Calculated properties

LaRu3Si2 [P6/mmm, hexagonal], Zr on the La site, 1 out of 9 | PBEsol (remark: doubtful: the cells may differ in a second way, such as a distortion that only some of them made, so their differences needn't come from the stated change) | average nearest-neighbor distance at the 20-coordinate dopant site 3.266 angstrom